First-principles data

According to DD-PBE0 on HSE06 geometries, the Hf$_{Al}$-Ca$_{Al}$ associate in sapphire (Al$_{2}$O$_{3}$) (charge +1, spin 1/2, about C1 symmetry, nucleus: O with 4 Al at 1.84 to 1.98 Å, 2.79 Å from the atom with the most spin) has an isotropic part of the ¹⁷O hyperfine tensor of -3.76 MHz, an A$_{dip}$(¹⁷O) (A∥ = A$_{iso}$ + 2A_dip) of -3.85 MHz, a ¹⁷O nuclear quadrupole coupling e²Qq/h of 2.19 MHz and a spin-up minus spin-down electron count in the atom's Voronoi cell of 0.020 electrons.

According to hybrid DFT (HSE06), the Sn$_{Hf}$-Lu$_{Hf}$ associate in monoclinic HfO$_{2}$ (space group No. 14) (charge +1, spin 1, about C1 symmetry, nucleus: O with 3 Hf at 2.05 to 2.21 Å, 2.58 Å from the atom with the most spin) has an isotropic part of the ¹⁷O hyperfine tensor of -8.97 MHz, an A$_{dip}$(¹⁷O) (A∥ = A$_{iso}$ + 2A_dip) of -8.45 MHz, a ¹⁷O nuclear quadrupole coupling e²Qq/h of -2.24 MHz, an asymmetry parameter of the electric-field-gradient (EFG) tensor of 0.71, a spin-up minus spin-down electron count in the atom's Voronoi cell of 0.098 electrons and an integrated s spin density inside the atomic PAW sphere of 0.003 electrons.